Calculated properties

O dangling bond (backed by one Ge) with F in place of the O near the interface of GeO2 on Ge(001) (model 2), 4.3 angstroms inside the GeO2 (amorphous) from interface 2 by r²SCAN (remark: one site in one model; shallow levels aren't counted) => equilibrium charge state for any Fermi level position in the Ge gap 0.00 e
a Ge vacancy near the interface of HfO2 on Ge(001), 1.8 Å into the Ge from interface 1, the upper (001) face of Ge against HfO2, at a site bonded to 4 Ge by TASK (remark: one site in one model; shallow levels aren't counted; the defect moves or rebonds away from this site; includes a wider rearrangement of the stack) => equilibrium charge state for any Fermi level position in the Ge gap 2 e